Calculated properties

When Na3Li(SO4)2·6H2O [R3c] is calculated with r2SCAN+D4, the energy of formation is -1.48 eV/atom.